Simulation summary

DFT (r2SCAN) gives Pb2Sn3HgTe6 [C2/m] (-2.4% uniaxial strain along [010], other dimensions held) a mean distance to the nearest neighbour of 3.118 Å, a shortest distance from Hg to its first shell of neighbours of 3.103 Å and a longest distance from Hg to its first shell of neighbours of 3.310 Å.

SevenNet-l3i5 (machine-learned potential) predicts that Ag1 Ca1 Si2 Zn1 [C2] has a bulk modulus of 72 GPa.